* atomic Cu adsorbed on Al/Cu-terminated η2-CuAl(001) (axes b < c < a): rev-vdW-DF2 shortest Cu–Al bond length between adsorbate and surface 2.45 Å, shortest bond from adsorbate Cu to surface Cu 2.50 Å